Simulation summary

Calculations on Ti$_6$AgBi$_2$ (P$\bar{6}$2m) with r2SCAN yield an enthalpy of formation of -0.04 eV per atom. Calculations on Tl2Mn2Br7 (P-1) with r2SCAN+U+rVV10 yield an enthalpy of formation of -0.98 eV per atom. Calculations on Y$_2$Zr$_3$Zn$_2$ (R3m) with r2SCAN yield an enthalpy of formation of -0.17 eV per atom. Calculations on RaPa2N4 (Fd-3m) with r2SCAN yield an enthalpy of formation of -1.67 eV per atom. With r2SCAN, we obtain for Ti$_2$VZnN (P4/mmm) an enthalpy of formation of -0.90 eV per atom. With r2SCAN, we obtain for wurtz-kesterite Li$_2$ZnGeSe$_4$ an enthalpy of formation of -0.91 eV per atom. With r2SCAN, we obtain for Zr$_2$W$_2$C$_3$ (C2/m) an enthalpy of formation of -0.59 eV per atom. Calculations on Ca$_2$Ru$_3$Ir$_2$B$_4$ (Fmmm) with r2SCAN yield an enthalpy of formation of -0.48 eV per atom. With r2SCAN, we obtain for CuGa$_2$Al$_6$ (Immm) an enthalpy of formation of -0.03 eV per atom. With r2SCAN, we obtain for AgNi$_5$Te$_8$ (F$\bar{4}$3m) an enthalpy of formation of -0.17 eV per atom. Calculations on Rb$_2$RhSe$_2$ (Immm) with r2SCAN+rVV10 yield an enthalpy of formation of -0.91 eV per atom. Calculations on La6ZnAl5 (Cmmm) with r2SCAN yield an enthalpy of formation of -0.37 eV per atom.